ZrTiN2 in R-3m
functional: r2SCAN
density: 6.43 g/cm³
energy above competing phases: 52 meV/atom
cohesive energy: 6.88 eV/atom
states at Fermi level: 0.39 per eV per atom

Ba2Pd4Sb2S in P-3m1
functional: PBEsol
density: 7.61 g/cm³
states at Fermi level: 0.39 per eV per atom

Ti6HgIn in Pm-3
functional: r2SCAN
density: 7.10 g/cm³
energy above competing phases: 10 meV/atom
states at Fermi level: 0.54 per eV per atom

NaIOF2 in Cmcm
functional: r2SCAN
density: 3.85 g/cm³
energy above competing phases: 135 meV/atom
cohesive energy: 2.95 eV/atom

URuGe in Pnma, treated as non-magnetic
functional: r2SCAN
density: 12.17 g/cm³
cohesive energy: 5.64 eV/atom
states at Fermi level: 1.498 per eV per atom

Li2TiMoSi4 in P4/mmm
functional: r2SCAN
density: 4.31 g/cm³
energy above competing phases: 188 meV/atom
cohesive energy: 4.31 eV/atom
states at Fermi level: 0.20 per eV per atom

KBH4 in F-43m
functional: r2SCAN
density: 1.07 g/cm³
energy above competing phases: 22 meV/atom
cohesive energy: 3.16 eV/atom
experiment: density 1.178 g/cm³ (cubic)

LiBiPt2O4 in P4/nmm
functional: r2SCAN
density: 10.70 g/cm³
energy above competing phases: -27 meV/atom
cohesive energy: 4.46 eV/atom

CsPt3Pb3Bi in R-3m
functional: r2SCAN
density: 9.97 g/cm³
energy above competing phases: 100 meV/atom
cohesive energy: 3.82 eV/atom
states at Fermi level: 0.41 per eV per atom

La2Cu2In in P4/mbm
functional: r2SCAN
density: 7.11 g/cm³
energy above competing phases: 2 meV/atom
cohesive energy: 3.98 eV/atom
states at Fermi level: 0.69 per eV per atom

KSn2Br5 in I4/mcm
functional: r2SCAN
density: 4.31 g/cm³
energy above competing phases: -10 meV/atom
cohesive energy: 2.89 eV/atom

LiGaRh4O8 in F-43m
functional: r2SCAN
density: 6.73 g/cm³
energy above competing phases: 11 meV/atom
cohesive energy: 4.75 eV/atom

β-Tl2TeO3
functional: r2SCAN+rVV10
density: 8.28 g/cm³
energy above competing phases: 16 meV/atom
cohesive energy: 3.63 eV/atom

K2Sc2Se3S in P21/m
functional: r2SCAN+rVV10
density: 3.64 g/cm³
energy above competing phases: 4 meV/atom
cohesive energy: 4.61 eV/atom

AcOBr in P4/nmm
functional: r2SCAN
density: 7.61 g/cm³
energy above competing phases: -189 meV/atom
cohesive energy: 5.87 eV/atom
experiment: density 7.9 g/cm³ (tetragonal, 298 K)

YNi3Zn2 in P6/mmm
functional: r2SCAN+rVV10
density: 7.71 g/cm³
cohesive energy: 4.11 eV/atom
states at Fermi level: 0.508 per eV per atom

ZrReSi in P-62m
functional: PBE
density: 10.45 g/cm³
cohesive energy: 6.97 eV/atom
states at Fermi level: 0.27 per eV per atom

MgPt3 in Pm-3m
functional: PBE
density: 16.28 g/cm³
energy above competing phases: -58 meV/atom
cohesive energy: 5.11 eV/atom
states at Fermi level: 1.03 per eV per atom

BaAuBr in P-3m1
functional: r2SCAN+rVV10
density: 6.63 g/cm³
energy above competing phases: 129 meV/atom
cohesive energy: 4.04 eV/atom

PdH in P63mc
functional: r2SCAN
density: 9.97 g/cm³
energy above competing phases: 34 meV/atom
cohesive energy: 3.27 eV/atom
states at Fermi level: 0.23 per eV per atom
experiment: PdH (Fm-3m): cohesive energy 3.29 eV per atom

Mg2AlB6 in P6/mmm
functional: r2SCAN
density: 2.86 g/cm³
energy above competing phases: 12 meV/atom
cohesive energy: 5.08 eV/atom
states at Fermi level: 0.16 per eV per atom

SrCaH2F2 in P21/m
functional: optB86b-vdW
density: 3.34 g/cm³
energy above competing phases: 43 meV/atom

NbCuB4 in R-3m
functional: r2SCAN
density: 5.77 g/cm³
cohesive energy: 6.10 eV/atom
states at Fermi level: 0.057 per eV per atom

Ti2Cu in I4/mmm
functional: r2SCAN
density: 5.80 g/cm³
energy above competing phases: -21 meV/atom
cohesive energy: 4.54 eV/atom
states at Fermi level: 0.45 per eV per atom

Ti3Au2C2 in R-3m
functional: r2SCAN
density: 9.91 g/cm³
energy above competing phases: -10 meV/atom
cohesive energy: 5.94 eV/atom
states at Fermi level: 0.49 per eV per atom

K2BaCdAs2 in Pmc21
functional: r2SCAN
density: 4.30 g/cm³
energy above competing phases: 1 meV/atom
cohesive energy: 2.56 eV/atom

Li2NiUO4 in Imm2
functional: r2SCAN+U
density: 7.24 g/cm³
energy above competing phases: 188 meV/atom

CaSnS2 in Pm
functional: r2SCAN+rVV10
density: 3.91 g/cm³
energy above competing phases: 47 meV/atom
cohesive energy: 4.41 eV/atom
states at Fermi level: 0.00 per eV per atom

Ba4Sb3Te5F7 in P3m1
functional: r2SCAN+rVV10
density: 5.67 g/cm³
energy above competing phases: 32 meV/atom
cohesive energy: 4.36 eV/atom

CdBe3Te4 in I-42m
functional: vdW-DF3-opt2
density: 5.37 g/cm³
energy above competing phases: 37 meV/atom

YAgS2 in P-3m1
functional: r2SCAN+rVV10
density: 5.10 g/cm³
energy above competing phases: 40 meV/atom
cohesive energy: 4.95 eV/atom

LiAuZn in P3m1
functional: r2SCAN
density: 10.01 g/cm³
energy above competing phases: 18 meV/atom
cohesive energy: 2.57 eV/atom
states at Fermi level: 0.27 per eV per atom